Calculated properties

Formula  Symmetry  System  Theory  Computed band gap [eV]
Ga2In2SbAs3  R3m, No. 160  -  PBEsol0  0.58
Na2RbSbO4  I-42m, No. 121  +1% (001) biaxial strain  HSE06  4.45